- HfO2 (monoclinic, (001) orientation) on SiO2 (amorphous), Si atom (bonded to 3 O at 1.68 to 1.71 Å and 1 Hf at 2.86 Å; 1.3 Å from the defect's centre; 0.6 Å into the amorphous SiO2 from the interface) at an O vacancy (charge -1; spin moment 1 μB; 0.6 Å into the amorphous SiO2 from the interface) in a stack: PBEsol ΔSCF on HSE06 geometries (remark: atoms' shifts narrowly missed their lab check; one small model of the interface; the frozen core made Si's shifts 12% too large in test molecules) initial-state Si 2p binding energy shift relative to the same atom in the defect-free structure -0.95 eV, final-state contribution to the Si 2p core-level shift relative to the same atom without the defect -0.68 eV
- Si(111)–SiO2 interface, Si atom (bonded to 4 O at 1.60 to 1.63 Å; 3.7 Å from the defect's centre; 1.7 Å into the amorphous SiO2 from the interface) at interstitial H (charge 0; spin moment 1 μB; 2.0 Å into the amorphous SiO2 from the interface) in a stack: PBEsol ΔSCF on HSE06 geometries (remark: atoms' shifts narrowly missed their lab check; one small model of the interface; a bond of the stack has broken; the frozen core made Si's shifts 12% too large in test molecules; includes this model's interface dipole) Si 2p ΔBE (initial-state part, ref. mean BE inside the Si without the defect) 1.21 eV, final-state contribution to the Si 2p core-level shift relative to the mean line inside defect-free Si 1.85 eV